Simulation summary

[r²SCAN] low-density amorphous structure of InGaZnO₄ at 5.53 grams per cubic centimetre, Zn atom (bonded to 4 O; to 5 O without the defect; 2.86 Å from the defect) at interstitial H (charge -1; as H on metal; nearest metals Zn at 1.7 Å, In at 1.9 Å, Zn at 2.9 Å, In at 2.9 Å and In at 3.4 Å) (remark: such values missed their lab check; a learned potential made the glass; usually not the lowest form at this charge): ⁶⁷Zn NQCC (C_Q) = -16.6 MHz, asymmetry ηQ of the quadrupole coupling tensor = 0.61
[r²SCAN molecular dynamics] silicon(IV) oxide, O PKA, alpha-quartz lattice, 180-atom simulation box at 0 K, single 22.6 eV recoil event along [-0.02 0.02 0.01 -1] from a site 2-fold coordinated by Si, 43° off head-on with a bonded neighbor, Si atom 1.2 Å along and 1.1 Å off the launch line: number of oxygen vacancies remaining = 1, number of silicon vacancies remaining = 0.00, number of displaced atoms remaining (interstitial, off-site or antisite) = 3, number of atoms that replaced another atom of the same element = 0.00, final displacement of the primary knock-on atom = 4.0 Å
[LDA on r²SCAN+rVV10 geometries] free-standing HfO₂ slab (parent phase: tetragonal P42/nmc, orientation: (001), cation layers: 6), indexed to lattice parameters 3.6, 3.6 and 5.2 Å, both faces N-substituted, each with 1 × (2 N for 3 O) per 25 Å² cell (remark: not checked against measurements): parent-crystal ΔE vs. bulk monoclinic (P21/c) = 114.6 meV per cation
[r²SCAN+rVV10] a single Si adatom on Si(111), with one H on each top Si atom (remark: not checked against measurements; it has partly or wholly broken a bond of the surface): adatom adsorption energy, E_ads = E(slab+atom) − E(slab) − E(atom) = -2.414 eV
[r²SCAN ΔSCF on r²SCAN+rVV10 geometries] bare Ru(0001), C atom (bonded to 3 H and C) of intact adsorbed acetic acid, coverage 0.99 per nm² (remark: not checked against measurements; the hole is probably overscreened in this small cell; a charge-transfer final state, so the main line may lie higher): binding-energy shift ΔEB of the C 1s level from that of C bound to 3 H and one C in gaseous AcOH after addition of the adsorbate-free surface's work function φ = -0.61 eV, core-hole relaxation part of the work-function-corrected ΔEB(C 1s) w.r.t. C attached to 3 H and C in gas-phase AcOH (adsorbate-free surface's φ added) = -1.77 eV
[HSE06 on r²SCAN+rVV10 geometries] polar orthorhombic Hf₀.₅Zr₀.₅O₂ (space group Pca2₁), +1% biaxially strained (001) film, disorder represented by a single Hf₁₆Zr₁₆O₆₄ SQS, concerted polarization flip along the tetragonal pathway (remark: not checked against measurements): polarization switching barrier = 61.6 meV per formula unit